Computed values

According to a calculation of masses (PBEsol's bands fitted to HSE06's, without spin-orbit coupling), Mg5SrSb4 (P-3m1, no. 164) (carriers: electrons) has a HSE06 electron effective mass along the lightest direction of 0.23 m_0, a maximum eigenvalue of the electron effective mass tensor at the HSE06 level of 1.02 m_0, an electron density-of-states effective mass (HSE06) of 1.44 m_0, an assured m*_DOS,e (HSE06) of 1.44 m_0, a HSE06 Fermi surface complexity factor for electrons of 10.1 and an assured electron complexity factor (HSE06) of 10.1.
At the DFT (LDA) level, YP2O6F (C2, no. 5) shows a volume per atom of 13 Å3/atom.
According to DFT-HSE06, BaHAsO3 (P2_1/m, no. 11) has a calculated minimum vertical gap between the valence and conduction bands of 5.07 eV.
At the DFT-r2SCAN level, Tm2Cd2Zn15 (R-3m) shows a ΔEf of -0.2 eV atom⁻¹.
According to DFT-r2SCAN, AuKS (Cmcm, no. 63) has an electronic part of the relative permittivity (εel) of 4.55.
At the a learned potential, at 300 K with vibrations, on a structure that the potential relaxed and DFT didn't level, Ag3Ba2Ge5 (P-4m2, no. 115) shows a MLIP atomic volume at 300 K with phonon contributions of 22.87 Å3/atom.
According to r²SCAN+rVV10, ZnGe2As2S2 (P-3m1, no. 164) has a net magnetic moment μ of 0.0 μB per atom.
At the r²SCAN, for one domain at 0 K level, AlLiSiS4 (I-4, no. 82) shows an abs(d33) of 0.0 pC/N.
At the DFT-r2SCAN level, In3TlI4 (Pm, no. 6) shows an electron band mass of 0.28 m_0.
According to DFT-r2SCAN, CsRbN6 (P4/mcc, no. 124) has a shear modulus of 8 GPa and a modulus of elasticity in tension of 22 GPa.
According to DFT-r2SCAN, NaPd3H2 (Cmmm) has a calculated density of 7.05 g cm⁻³, a cohesive energy per atom of 2.99 eV atom⁻¹ and a density of states at the Fermi level of 0.25 per eV per atom.
According to DFT-r2SCAN, Ti3Cr2CN4 (Immm, no. 71) has a calculated density of 5.59 g cm⁻³, an E_compound − E_competing phases of 27 meV atom⁻¹, a cohesive energy per atom of 6.09 eV atom⁻¹ and a density of states at the Fermi level of 0.26 per eV per atom.
At the r²SCAN with spin-orbit coupling level, half-Heusler LuNiBi (F-43m) shows a signed inversion gap at the r2SCAN level (positive if normal, negative if inverted) of 0.61 eV.
According to DFT-HSE06, germanium(II) fluoride (P2_12_12_1, no. 19) has a calculated VBM–CBM gap of 5.2 eV.
At the HSE06+D3 level, Li6NBr3 (R-3, no. 148) shows a ΔEf of -1.2 eV atom⁻¹.
According to Boltzmann equation in r²SCAN+rVV10, ErSI (R-3m) (temperature: 300) has a r2SCAN BTE lattice thermal conductivity at 300 K, averaged over x, y and z of 1.94 W m-1 K-1, a minimum principal component of κph(300 K) from the BTE at the r²SCAN level of 0.61 W m-1 K-1, a κL,max/κL,min (r2SCAN+vdW, 300 K) of 4.3, a r2SCAN+vdW average phonon linewidth-to-frequency ratio at 300 K of 1.9 % and a proportion of κL due to wave-like phonon tunnelling at 300 K (Boltzmann equation, r2SCAN) of 3 %.